Simulation summary

Crystal, Space group, Case, Method, Remark, Result
InGaZnO4, P2/m, "N on O's site next to Sn on Ga's site, with its cations ordered, in its lowest form at each charge", DD-r2SCAN, not checked against measurements, "lowest principal elastic dipole moment at charge 0 (positive sign: defect expands the lattice) 9.0 eV; second-largest principal component of the elastic dipole tensor for charge state 0 (positive if the defect expands the lattice) 10.1 eV; P1 in the 0 charge state (elastic dipole principal values ordered P1 ≥ P2 ≥ P3, positive for dilatation of the crystal) 12.2 eV"
(100) HfF₄ with one additional HfF₄ unit, -, "reaction Hf* + 4 F* + SiI4(g) → HfF3I(g) + SiFI3(g) at the added Hf atom (originally bonded to 6 F), surface unit cell of 1.52 nm²", RPBE//r2SCAN+rVV10, r2SCAN+rVV10 missed its lab check on which materials etch, overall reaction energy per removed atom -0.26 eV
P21/c HfO₂, -, "coherent with the (111) plane of the polar phase at +2% biaxial strain, in its own most stable orientation", r²SCAN, not checked against measurements, energy relative to the polar orthorhombic Pca2_1 film -18.3 meV per formula unit
Be⁺ + OH + 2e⁻ product channel in the electron ionization of gas-phase Be(OH), -, -, CCSD(T)//ωB97X-D3(BJ), not checked against measurements, thermochemical threshold at 0 K 13.79 eV